## dissociative electron ionisation of an isolated ZnHCl molecule into ZnCl⁺, atomic hydrogen and 2 outgoing electrons
ωB97M-V//ωB97X-D3(BJ) results
remark: not checked against measurements
reaction threshold energy from thermochemistry at 0 K: 12.30 eV

## single Ru adatom at an A step (with a square microfacet) of Ir(111)
transition-state theory on RPBE with r²SCAN+rVV10's prefactor results
remark: the same calculation in r2SCAN+rVV10 missed its lab check on barriers; functionals disagree on its spin
hopping rate per path along the step edge, at its foot, at 25 °C: 1.8e-05 s⁻¹
hopping rate per path along the step edge, at its foot, at 100 °C: 0.060 s⁻¹
hopping rate per path along the step edge, at its foot, at 250 °C: 630 s⁻¹
hopping rate per path along the step edge, at its foot, at 400 °C: 110000 s⁻¹

## carborundum (SiC) (P6<sub>3</sub>mc), Na occupying an interstitial site at a (6,2) double Shockley fault lying in the (0001) plane, 4H, Zhdanov symbol read toward the Si-face, q = +1, referenced to its lowest-energy site in bulk on the low-energy side of the polar stacking fault
PBEsol on rescaled r²SCAN geometries (VASP) results
remark: not checked against measurements; uncertain by about 0.01 eV from the potential step across the fault
site energy at 2.2 Å from the fault center toward the anion face, next to 4 C: 1.382 eV
site energy at 4.7 Å from the fault center toward the anion face, next to 4 C: 1.336 eV

## aqueous conversion of [TiO(C6H4O2)(OH)2]²⁻ (distorted square pyramidal, singlet, ligand bound by 2 phenolic O) to [Ti(C6H4O2)(OH)4]²⁻ (octahedral, singlet, ligand bound by 2 phenolic O), balanced by liquid water; ligand, in any protonation state: catecholate
PBE0-D3(BJ)/SMD//B3LYP-D4 with no outer waters results
remark: not checked against measurements
standard Gibbs energy change at 25 °C: 15.7 kJ mol⁻¹

## bare Ru(0001), bis(ethylcyclopentadienyl)ruthenium adsorbed on a full inhibitor layer of methoxytrimethylsilane (bound by SiMe3(OMe) → SiC4H11O* + ½ H2; 2.5 per nm²), 1.57 nm² cell
optB88-vdW//r²SCAN+rVV10 results
remark: not checked against measurements
ΔE<sub>ads</sub> for the molecularly adsorbed state (negative = stable): -0.86 eV

## Pca21-phase HfO<sub>2</sub> doped with 3.12% Y and 3.12% Gd (cation-site basis) and containing 1.56% compensating O vacancies (O-site basis), zero stress, single Hf<sub>30</sub>YGdO<sub>63</sub> SQS, homogeneous polarization switching via Pbcm, O ions crossing the cation planes
r²SCAN+rVV10 results
remark: this method missed its lab check; real films switch at far lower fields
intrinsic switching field from the maximum slope of the energy path, forward: 18.5 MV/cm
intrinsic switching field from the maximum slope of the energy path, backward: 18.1 MV/cm

## rutile TiO2 with 2 Al for Ti and 1 O vacancy in 8 formula units, lowest arrangement found, (101) film at +1% biaxial strain, space group P1, the ideal rutile cell's axes
DFT-PBEsol results
remark: not checked against measurements; undoped rutile TiO2 comes out much too soft; includes local shifts around the defects
mean Ti polar displacement along the a axis: 0.050 angstrom
b component of the average Ti polar displacement: 0.049 angstrom
site-averaged Ti polar displacement δ<sub>c</sub>: 0.046 angstrom
ionic polarisation (point-charge model, formal valences): 15.0 μC cm⁻²

## S substituting for Mo at the coincidence interface of tetragonal MoSi2(110) with N-terminated wurtzite AlN(000-1), substituting for Mo 1.2 Å from the interface plane, one solute atom per 0.71 nm², matched at 4:9 surface cells, rotated by 0.1°, AlN strained by -2.8% and -3.1%
DFT (r2SCAN) results
remark: not checked against measurements; an idealized interface, with no sites tried inside the AlN
solute binding energy relative to a substitutional site in bulk MoSi<sub>2</sub>, negative if bound: -2.88 eV

## a 5-atom Cu cluster on TiN(111), with a full layer of F in the places of the next N, unreacted with the surface
RPBE results
remark: the same calculation in r2SCAN+rVV10 missed its lab check; the program warned about an electronic state; an idealized termination; the flat form isn't level
energy of the heaped or upright form less the flat-lying form: 0.29 eV

## bare wurtzite ZnO(10-10), etch step *OH + *OH → *O + H2O(g) (H2O forming from OH and a neighbouring OH; once the site has reacted with 2 HCl), 1.34 nm² cell
rev-vdW-DF2//r²SCAN+rVV10 results
remark: not checked against measurements; the initial surface may have a lower form
reaction barrier: 1.78 eV
energy barrier of the back reaction from the adsorbed products: 0.82 eV

## bare AlN(10-10), surface N atom (bonded to 3 Al, and to Al of the adsorbate; level with the adsorbate-free surface's top heavy atom; one of 2 alike) beside reacted AlMe3 (split into C2H6Al (on Al and N) and CH3 (on Al)), coverage 1.08 per nm²
r²SCAN on r²SCAN+rVV10 geometries results
remark: other products may be lower
net Bader charge of the nitrogen atom in the ground state: -2.41 e
Bader atomic charge q(N) in the core-hole final state, hole charge counted: -1.77 e
initial-state N 1s CLS range over like atoms (max − min): 0.23 eV

## aq. reaction forming Si(OH)<sub>4</sub> plus HfCl(OH)<sub>3</sub> from HCl plus Si(OH)<sub>3</sub>(OHf(OH)<sub>3</sub>), undissociated species, c = 1 mol/L, pure H2O as implicit solvent only
r²SCAN-D4/SMD//B3LYP-D4 results
remark: checked against only a few measurements
free energy of reaction ΔG<sub>r</sub> (T = 25 °C): -30.2 kJ mol⁻¹

## dissociation of WClBr<sub>2</sub> into WClBr and Br in the gas phase
r²SCAN-D4//ωB97X-D3(BJ) results
remark: not checked against measurements; a ground state's spin is unsure
bond dissociation energy D_0: 3.90 eV

## In-Ga-Zn oxide (amorphous, 2:1:3 metal atomic ratio), Zn atom (neighbours O at 1.96, 1.99, 2.01 and 2.04 Å; nearest metal Zn at 2.80 Å; 2.01 Å from the defect) at an O vacancy (charge +1; the missing O was bonded to 2 In and 2 Zn; nearest metals Zn at 2.0 Å, In at 2.0 Å, In at 2.4 Å, Zn at 2.8 Å and In at 3.4 Å)
HSE06 on r²SCAN geometries results
remark: not checked against measurements; a learned potential made the glass; it may ionize in a larger cell; the isotropic part lacks core polarization; this form is never the stable one in HSE06
⁶⁷Zn isotropic hyperfine parameter A<sub>iso</sub>: 17.9 MHz
⁶⁷Zn hyperfine coupling A<sub>xx</sub> (smallest-magnitude principal value): 16.0 MHz
intermediate-magnitude principal component of the zinc-67 hyperfine interaction: 17.3 MHz
largest-magnitude principal value of the ⁶⁷Zn hyperfine tensor: 20.5 MHz

## amorphous In-Ga-Zn oxide (In:Ga:Zn = 5:1:3), O atom (neighbours Zn at 1.96 Å (which has 4 O), Zn at 2.02 Å (5 O), In at 2.13 Å (6 O), In at 2.16 Å (6 O)), defect-free, quenched sample 2, 1 eV broadening, energy scale calibrated to ZnO's measured peak
LAK with a full core hole on r²SCAN geometries results
remark: not checked against measurements; a learned potential made the glass
σ<sub>peak</sub> (O K-edge absorption, 1st of 2 peaks): 0.86 Mb
O K-edge absorption cross section at the 2nd of 2 peaks: 0.96 Mb

## freestanding HfO<sub>2</sub> membrane with (101) faces and 8 cation layers, derived from the polar oIII polymorph (Pca2_1), c as the polar axis, uptake of 4 H<sub>2</sub>O per surface in a 36 Å² cell
r²SCAN+rVV10 results
remark: not checked against measurements; it may have no barrier to the lower form; some molecules are loosely bound and turn easily; sensitive to the arrangement of H; only metastable; the k-mesh can miss a band edge
bulk-referenced electron affinity (positive polarization face): 0.56 eV
depth of the bulk conduction band minimum below the vacuum level of the negative polar face: 2.81 eV